Task: estimate the Stillinger-Weber (force field) result for Zn15CdS10Te6 in P3m1 (far pair).
Answer: interaction energy of the pair (negative for attraction) -0.011 eV

Q: What does r²SCAN give for Sc7TaPt2Pd4Zn2 in No. 160 (distant pair) (remark: doubtful: the cells may differ in a second way, such as a distortion that only some of them made, so their differences needn't come from the stated change)?
A: The interaction energy of the pair (negative for attraction) is -0.450 eV.

Q: What does vdW-DF-C09 give for the (110) surface of AgBSe2 in No. 122 (4.0 Å thick film)?
A: The calculated smallest direct gap is 2.332 eV.

Measurements on bulk LiI (rock salt, Fm-3m) find a band gap of 6.1 eV (mostly low-temperature values).
Task: estimate the HSE result for the (110) surface of LiI in Fm-3m (4.2 Å film).
Answer: calculated smallest direct gap 4.840 eV

Q: What does HSE give for Zr3Ru4Ga in No. 166?
A: The density of states within about 0.4 eV of the Fermi level is 0.317 states/eV per atom.

Q: What does GGA-PBEsol give for the (010) surface of Sc2CoSiGe in C2/m (5.9 Å film)?
A: The density of states within about 0.2 eV of the Fermi level is 0.938 states/eV per atom.

Task: estimate the GAM result for a neutral calcium vacancy in Ca2LaAl9 in No. 12 (periodic cell with 36 atoms).
Answer: density of states within about 0.4 eV of the Fermi level 0.487 states/eV per atom

Task: estimate the HISS result for a (001) film of MgAs2 (about 8 Å thick, with P for the outermost As).
Answer: ionization energy 5.1 eV